Simulation summary

According to ωB97M-V/SMD//B3LYP-D4 with 12 explicit outer waters plus a DLPNO-CCSD(T) correction found without them, the substitution equilibrium [Ge(OH)₆]²⁻ + C₂H₂O₄ ⇄ [Ge(C₂O₄)(OH)₄]²⁻ + 2 H₂O in aqueous medium (ligand, in any protonation state: oxalate) (remark: not checked against measurements, and ωB97M-V/SMD's mean absolute error on binding constants is 1.8 log units) has a decimal logarithm of the equilibrium constant K at 25 °C of 17.5.